HfZrO4 [Pc], vacancy of O next to interstitial H, polar orthorhombic phase, Hf and Zr in alternate (001) planes, charge -2, spin 1/2, on the O site with 1 Hf and 2 Zr at a mean 2.11 Å, about C1 symmetry, nucleus: Zr with 1 H at 1.99 Å and 6 O at 2.12 to 2.48 Å, with the most spin / r²SCAN on HSE06 geometries (remark: hardly checked against measurements for such a metal; the orbital term is left out, and may be large; the isotropic part lacks core polarization; in a test radical the isotropic part was over 25% off the all-electron value) / axial ⁹¹Zr hyperfine coupling b (A∥ = a + 2b): -12.5 MHz